DFT results

Within DFT-PBE, Al5GaWO12 [No. 1] (in the unit cell of Al5InWO12) is found to have an average distance from each atom to its closest neighbor of 1.898 angstrom and a mean Ga-site bond distance (CN = 6) of 2.079 angstrom.
ordered Hg3P0.5As1.5 [No. 166] (in the unit cell of Cd6PAs3) was studied in DFT-PBEsol, where its average distance from each atom to its closest neighbor equals 2.660 angstrom and its mean Hg-site bond distance (CN = 4) equals 2.719 angstrom.
Within rev-vdW-DF2, TiPdTe4 [No. 164] (in the unit cell of HfPdTe4) is found to have an average distance from each atom to its closest neighbor of 2.761 angstrom and a mean Ti-site bond distance (CN = 6) of 2.824 angstrom.
Within DFT-PBEsol, ordered HgSe0.5Te0.5 [No. 115] (in the unit cell of Cd2SeTe) is found to have an average distance from each atom to its closest neighbor of 2.690 angstrom and a mean Hg-site bond distance (CN = 4) of 2.717 angstrom.
RuRh2Ni [No. 156] (in the unit cell of RuCo2Ni) was studied in DFT-PBEsol, where its average distance from each atom to its closest neighbor equals 2.440 angstrom and its mean Rh-site bond distance (CN = 12) equals 2.536 angstrom.
Within DFT-PBEsol, ordered Al0.75Ga0.25Sb [No. 215] (in the unit cell of Al3GaBi4) is found to have an average distance from each atom to its closest neighbor of 2.748 angstrom and a mean Sb-site bond distance (CN = 4) of 2.750 angstrom.
Within DFT-PBEsol, Li2NbBiO6 [R3] (+4.5% biaxial strain in the (0001) plane, other dimensions held) is found to have an average distance from each atom to its closest neighbor of 2.057 angstrom, a shortest Nb–neighbor distance in the first coordination shell of 1.921 angstrom and a longest Nb–X distance (X = first-shell neighbor) of 2.135 angstrom.
In2GaTe2Se [No. 156] (biaxially strained by -4.5% in the (0001) plane, cell otherwise fixed) was studied in DFT-PBEsol, where its average distance from each atom to its closest neighbor equals 2.843 angstrom, its shortest In–neighbor distance in the first coordination shell equals 2.811 angstrom and its longest In–X distance (X = first-shell neighbor) equals 2.980 angstrom.
Within DFT-PBE, AuCu2Sn [No. 38] (biaxially strained by +1% in the (001) plane, cell otherwise fixed) is found to have an average distance from each atom to its closest neighbor of 2.729 angstrom, a shortest Sn–neighbor distance in the first coordination shell of 2.789 angstrom and a longest Sn–X distance (X = first-shell neighbor) of 3.147 angstrom.
A 2D slab of HfTe2 (in-plane strain: +3%, biaxial) was studied in DFT-PBE, where its average distance from each atom to its closest neighbor equals 2.924 angstrom, its distance between the outermost atomic planes equals 3.427 angstrom, its shortest Hf–neighbor distance in the first coordination shell equals 2.924 angstrom and its longest Hf–X distance (X = first-shell neighbor) equals 2.924 angstrom.
A 2D slab of MoS2 (in-plane strain: -1.6%, biaxial) was studied in DFT-PBEsol, where its average distance from each atom to its closest neighbor equals 2.381 angstrom, its distance between the outermost atomic planes equals 3.155 angstrom, its shortest Mo–neighbor distance in the first coordination shell equals 2.381 angstrom and its longest Mo–X distance (X = first-shell neighbor) equals 2.381 angstrom.
HfWS3Se [P3m1] (on the lattice of ReWS3Se) was studied in PBE+D3(BJ), where its average distance from each atom to its closest neighbor equals 2.462 angstrom and its mean Hf-site bond distance (CN = 6) equals 2.480 angstrom.
WMo3S5Se3 [No. 8] (biaxially strained by +1.5% in the (100) plane, cell otherwise fixed) was studied in PBE+D3(BJ), where its average distance from each atom to its closest neighbor equals 2.442 angstrom, its shortest S–neighbor distance in the first coordination shell equals 2.407 angstrom and its longest S–X distance (X = first-shell neighbor) equals 2.428 angstrom.
Al5PAs4 [Cm] (on the lattice of Ga5PAs4) was studied in DFT-PBEsol, where its average distance from each atom to its closest neighbor equals 2.420 angstrom and its mean Al-site bond distance (CN = 4) equals 2.432 angstrom.
Ba3Au2 [No. 148] (at 3 GPa) was studied in DFT-PBEsol (remark: doubtful), where its average distance from each atom to its closest neighbor equals 3.211 angstrom and its longest Ba–X distance (X = first-shell neighbor) equals 3.893 angstrom.
WHfSi2 [No. 187] (in the unit cell of WTiSi2) was studied in DFT-PBE, where its average distance from each atom to its closest neighbor equals 2.565 angstrom and its mean Hf-site bond distance (CN = 12) equals 2.832 angstrom.
Within DFT-r2SCAN, Nb3Mo3AgAl [No. 25] (ε = +2.4% along [010], all other strain components zero) is found to have an average distance from each atom to its closest neighbor of 2.569 angstrom, a shortest Mo–neighbor distance in the first coordination shell of 2.438 angstrom and a longest Mo–X distance (X = first-shell neighbor) of 3.186 angstrom.
Sc2BiFeO6 [No. 146] (biaxially strained by +4.5% in the (11-20) plane, cell otherwise fixed) was studied in DFT-PBEsol, where its average distance from each atom to its closest neighbor equals 2.057 angstrom, its shortest Bi–neighbor distance in the first coordination shell equals 2.325 angstrom and its longest Bi–X distance (X = first-shell neighbor) equals 2.500 angstrom.
ordered Mg0.5Zn0.5O [No. 187] (biaxially strained by -2.25% in the (10-10) plane, cell otherwise fixed) was studied in DFT-PBEsol, where its average distance from each atom to its closest neighbor equals 1.984 angstrom, its shortest O–neighbor distance in the first coordination shell equals 1.983 angstrom and its longest O–X distance (X = first-shell neighbor) equals 2.090 angstrom.
A sheet of Bi2Se3 was studied in DFT-PBE, where its average distance from each atom to its closest neighbor equals 2.795 angstrom, its distance between the outermost atomic planes equals 6.136 angstrom, its a-axis lattice constant equals 4.171 angstrom, its lattice parameter b equals 10.51 angstrom and its first-shell ⟨d⟩ at the Bi site equals 2.925 angstrom.
HfNbC2 [No. 123] (biaxially strained by +1.6% in the (100) plane, cell otherwise fixed) was studied in DFT-PBE, where its average distance from each atom to its closest neighbor equals 2.300 angstrom, its shortest C–neighbor distance in the first coordination shell equals 2.300 angstrom and its longest C–X distance (X = first-shell neighbor) equals 2.313 angstrom.
Ge5Sn [P2/m] (+2.4% biaxial strain in the (001) plane, other dimensions held) was studied in DFT-PBEsol, where its average distance from each atom to its closest neighbor equals 2.529 angstrom, its shortest Ge–neighbor distance in the first coordination shell equals 2.481 angstrom and its longest Ge–X distance (X = first-shell neighbor) equals 2.652 angstrom.
Within DFT-PBE, LaYGa2O6 [No. 164] (in the unit cell of LaYLu2O6) is found to have an average distance from each atom to its closest neighbor of 2.155 angstrom and a mean Ga-site bond distance (CN = 5) of 2.123 angstrom.
AuAgIn [No. 194] (in the unit cell of AuNiIn) was studied in DFT-PBEsol, where its average distance from each atom to its closest neighbor equals 2.629 angstrom and its mean Ag-site bond distance (CN = 11) equals 2.790 angstrom.
Within DFT-PBE, Ti3VSi4 [No. 47] (biaxially strained by +3% in the (010) plane, cell otherwise fixed) is found to have an average distance from each atom to its closest neighbor of 2.651 angstrom, a shortest V–neighbor distance in the first coordination shell of 2.633 angstrom and a longest V–X distance (X = first-shell neighbor) of 2.863 angstrom.
Within DFT-PBE, TiSiO4 [No. 65] (in the unit cell of SnSiO4) is found to have an average distance from each atom to its closest neighbor of 1.891 angstrom and a mean Ti-site bond distance (CN = 6) of 2.014 angstrom.
Within DFT-PBEsol, MgNiTi2O6 [No. 146] (biaxially strained by +2% in the (0001) plane, cell otherwise fixed) is found to have an average distance from each atom to its closest neighbor of 1.921 angstrom, a shortest Ti–neighbor distance in the first coordination shell of 1.881 angstrom and a longest Ti–X distance (X = first-shell neighbor) of 2.120 angstrom.
A 2D slab of GaTe was studied in DFT-PBE, where its average distance from each atom to its closest neighbor equals 2.587 angstrom, its distance between the outermost atomic planes equals 5.022 angstrom, its a-axis lattice constant equals 4.131 angstrom and its mean Te-site bond distance (CN = 3) equals 2.705 angstrom.
A 2D slab of TaIrTe4 (in-plane strain: -0.5%, biaxial) was studied in DFT-r2SCAN, where its average distance from each atom to its closest neighbor equals 2.696 angstrom, its distance between the outermost atomic planes equals 4.003 angstrom, its shortest Te–neighbor distance in the first coordination shell equals 2.646 angstrom and its longest Te–X distance (X = first-shell neighbor) equals 2.892 angstrom.
Within DFT-PBEsol, BiRuO3 [No. 161] (biaxially strained by +2% in the (11-20) plane, cell otherwise fixed) is found to have an average distance from each atom to its closest neighbor of 2.118 angstrom, a shortest Bi–neighbor distance in the first coordination shell of 2.374 angstrom and a longest Bi–X distance (X = first-shell neighbor) of 2.450 angstrom.
A 2D slab of ordered GaSe0.5S0.5 (in-plane strain: +1%, biaxial) was studied in DFT-PBE, where its average distance from each atom to its closest neighbor equals 2.445 angstrom, its distance between the outermost atomic planes equals 4.718 angstrom, its shortest Se–neighbor distance in the first coordination shell equals 2.485 angstrom and its longest Se–X distance (X = first-shell neighbor) equals 2.485 angstrom.
Within DFT-PBEsol, Mg6ZnS7 [No. 166] (ε = +2% along [0001], all other strain components zero) is found to have an average distance from each atom to its closest neighbor of 2.590 angstrom, a shortest Zn–neighbor distance in the first coordination shell of 2.548 angstrom and a longest Zn–X distance (X = first-shell neighbor) of 2.548 angstrom.